Calculated properties

With PET-OMAD-S (machine-learned potential), we obtain for Hf₇AlC₂N₂ (Pmm2, #25) ((001) biaxial strain, ε = +3%) an energy relative to the unstrained cell of 31.94 meV/atom and a mean in-plane stress, positive in tension of 10.81 GPa.
With rev-vdW-DF2, we obtain for SrGe₂I₆ (C2/m, #12) ((001) biaxial strain, ε = -2%) an energy relative to the unstrained cell of 2.502 meV/atom and a mean in-plane stress, positive in tension of -0.493 GPa.
Calculations on TaP (I4₁md, #109) (uniaxially strained by +0.8% along [110]) with LAK yield an energy relative to the unstrained cell of 1.311 meV/atom and a uniaxial stress, positive in tension of 3.240 GPa.
With MACE-MPA-0 (machine-learned potential), we obtain for Ti6CrSb2 (Amm2) (+2% uniaxial strain along [001], other dimensions held) (remark: doubtful: it relaxed to a cell whose proportions differ from the given one's by over 8%) an energy relative to the unstrained cell of 3.620 meV/atom and a uniaxial stress, positive in tension of 3.229 GPa.
Calculations on Zr2TiCN2 (P3m1) (+3.6% shear strain between [0001] and [1-100]) with PET-OMAD-S (machine-learned potential) yield an energy relative to the unstrained cell of 8.233 meV/atom and a shear stress of 6.394 GPa.
With LDA, we obtain for HfFe5 (F-43m) (-2% biaxial strain in the (001) plane) an energy relative to the unstrained cell of 10.07 meV/atom and a mean in-plane stress, positive in tension of -6.540 GPa.
With optPBE-vdW, we obtain for SrAg₂SnS₃Se (P1, #1) (uniaxially strained by +1.5% along [010]) an energy relative to the unstrained cell of 0.374 meV/atom and a uniaxial stress, positive in tension of 0.346 GPa.
Calculations on cubic CsPbCl₃ (Pm3̄m, #221) ((001) biaxial strain, ε = +1%) with CHGNet 0.3.0 (machine-learned potential) yield an energy relative to the unstrained cell of 1.116 meV/atom and a mean in-plane stress, positive in tension of 0.454 GPa.